Calculated properties

Compound  Space group  Functional  Compression modulus [GPa]
IrCsO$_2$  P-3m1, No. 164  HSE06 hybrid DFT  125
NaAuSrSe2  P2/c  MACE-MPA-0 (machine-learned potential)  31